{"compound": "trirutile-type nickel tantalate", "method": "Meep, on r²SCAN+U with the gap of HSE06", "wire-grid polarization extinction ratio (PER) at 193 nm [dB]": 36.2, "TM transmittance of the wire grid at 193 nm [%]": 25}
{"compound": "Ni4TaNb4Sb3O24", "space_group": "Cmm2", "method": "Meep, on r²SCAN+U with the gap of HSE06", "wire-grid polarization extinction ratio (PER) at 193 nm [dB]": 47.1, "TM transmittance of the wire grid at 193 nm [%]": 28}
{"compound": "Pd6Ga2S9", "space_group": "F222", "system": "gap: own, wavelength: 193, period: 100, width: 30, height: 150", "method": "Meep, on r²SCAN with the gap of VASP's r²SCAN", "wire-grid polarization extinction ratio (PER) at 193 nm [dB]": 25.4, "TM transmittance of the wire grid at 193 nm [%]": 28}
{"compound": "Sb3AsO6", "space_group": "P21", "method": "Meep, on r²SCAN with the gap of HSE06", "wire-grid polarization extinction ratio (PER) at 193 nm [dB]": 31.5, "TM transmittance of the wire grid at 193 nm [%]": 31}